DFT results

| Formula | Space group | Case | Theory | Remark | ΔE_sub [eV] |
|---|---|---|---|---|---|
| yttrium palladium arsenide YPdAs | P31m, no. 157 | magnesium replacing arsenic (next to 3 Pd and 6 Y), substitution level 1/9 | DFT (PBEsol) | - | 3.80 |
| barium scandium zirconium oxide Ba2ScZrO6 | Fm-3m, no. 225 | carbon replacing oxygen, substitution level 1/18 | hybrid DFT (HSE06) | doubtful: it includes the strain energy of another functional's geometry | 0.93 |
| FeSeS | P21/c, no. 14 | chlorine replacing sulfur, substitution level 1/8 | WC | doubtful: it includes the strain energy of another functional's geometry | 1.04 |
| HfVGa | Imma | Ti substituting for V, 1 in 12 | r2SCAN+SOC | doubtful: it includes the strain energy of another functional's geometry | 0.02 |
| Pd2P | P31m | Cu substituting for Pd (11-fold site), 1 in 18 | DFT (PBEsol) | - | 0.85 |
| calcium indium germanide Ca3In4Ge2 | P31m, no. 157 | aluminum replacing indium (12-fold site), substitution level 1/12 | hybrid DFT (HSE06) | doubtful: it includes the strain energy of another functional's geometry | 0.17 |
| rhombohedral LaGaO3 | R-3c | Cr substituting for Ga, 1 in 8 | MS-PBEl | doubtful: it includes the strain energy of another functional's geometry | -1.07 |
| pyrite-type PbO2 | - | bismuth replacing lead, substitution level 1/16 | r2SCAN+rVV10 | doubtful | -0.82 |
| VAl12 | Im-3 | Ga substituting for Al, 1 in 24 | r2SCAN+SOC | doubtful: it includes the strain energy of another functional's geometry | 0.04 |
| cubic perovskite SrCsF3 | - | chlorine replacing fluorine, substitution level 1/21 | DFT (r2SCAN) | - | 1.96 |
| VRb2Cl5Br | I4mm, no. 107 | indium replacing vanadium, substitution level 1/4 | MACE-MPA-0 (machine-learned potential) | - | 0.93 |
| manganese cobalt germanide Mn2CoGe | F-43m, no. 216 | magnesium replacing germanium, substitution level 1/8 | DFT (PBEsol) | doubtful | 1.26 |
| chalcopyrite-type CuPN2 | - | tellurium replacing copper, substitution level 1/8 | r2SCAN+rVV10 | doubtful: it includes the strain energy of another functional's geometry | 6.33 |
| Rh4SiP | R-3m, no. 166 | arsenic replacing phosphorus, substitution level 1/4 | optB86b-vdW | doubtful: it includes the strain energy of another functional's geometry | 1.11 |
| Ir2AuZn3 | P4/mmm | Al substituting for Zn (next to 4 Au, 4 Ir and 6 Zn), 1 in 12 | DFT (PBEsol) | - | -1.27 |
| Sc-Cu-Sn compound Sc3Cu4Sn2 | P31m, no. 157 | zinc replacing copper (9-fold site), substitution level 1/12 | hybrid DFT (HSE06) | doubtful: it includes the strain energy of another functional's geometry | -0.42 |
| tantalum niobium nitride TaNbN2 | P321, no. 150 | arsenic replacing nitrogen (next to 2 Nb and 3 Ta), substitution level 1/18 | rMS-RPBEl | doubtful: it includes the strain energy of another functional's geometry | 5.18 |
| Ga3In2PAs4 | Cm, no. 8 | cadmium replacing indium (next to 3 As and 1 P), substitution level 1/6 | DFT (PBEsol) | - | 0.65 |
| fluorite-type Sn2Pt | - | gallium replacing platinum, substitution level 1/8 | vdW-DF2 | doubtful: it includes the strain energy of another functional's geometry | 1.42 |
| A15 V3Ge | Pm-3n | Rh substituting for V, 1 in 24 | r2SCAN-L | doubtful: it includes the strain energy of another functional's geometry | -0.93 |
| L12 FeNi3 | Pm-3m, no. 221 | gallium replacing nickel, substitution level 1/24 | DFT (r2SCAN) | - | -0.12 |
| scandium telluride Sc7Te | Cmcm, no. 63 | iodine replacing tellurium, substitution level 1/4 | SG4 | doubtful: it includes the strain energy of another functional's geometry | 0.89 |
| SnTe2 | P63mc | Sb substituting for Te (site 1 of 2), 1 in 16 | MACE-MPA-0 (machine-learned potential) | doubtful: it includes the strain energy of another functional's geometry | -0.05 |
| zinc-blende HgTe | - | manganese replacing mercury, substitution level 1/16 | MS-PBEl | doubtful: it includes the strain energy of another functional's geometry | -0.30 |
| Ti2Nb5Mo | I4/mmm | Hf substituting for Nb (14-fold site), 1 in 20 | r2SCAN+SOC | doubtful: it includes the strain energy of another functional's geometry | 0.14 |
| magnesium chromium oxide MgCr2O4 | I41/amd, no. 141 | cadmium replacing chromium, substitution level 1/8 | optB88-vdW | doubtful: it includes the strain energy of another functional's geometry | 3.21 |
| La-Ga compound La3Ga | P63/mmc, no. 194 | aluminum replacing gallium, substitution level 1/6 | WC | doubtful: it includes the strain energy of another functional's geometry | 0.34 |
| SiSn | Pm, no. 6 | arsenic replacing tin (site 3 of 6), substitution level 1/12 | r2SCAN+SOC | doubtful | -0.18 |
| CdZn2STe2 | Imm2 | Cl substituting for S, 1 in 5 | r2SCAN+SOC | doubtful: it includes the strain energy of another functional's geometry | 0.96 |
| titanium germanide Ti5Ge3 | P63/mcm, no. 193 | copper replacing titanium (15-fold site), substitution level 1/20 | r2SCAN+D3(BJ) | - | 2.01 |
| Zn2Cd2Se3Te | R3m, no. 160 | indium replacing cadmium (site 1 of 2), substitution level 1/8 | BEEF-vdW | doubtful: it includes the strain energy of another functional's geometry | 0.71 |
| D022 Pd3Ta | I4/mmm, no. 139 | yttrium replacing palladium (site 2 of 2), substitution level 1/27 | hybrid DFT (HSE06) | - | 2.14 |